DFT results

AgSrP [P63/mmc], on the lattice of BaAgP / HSE06 / mean distance to the nearest neighbour 2.876 Å / mean distance from the Sr site to its 12 nearest neighbours 3.427 Å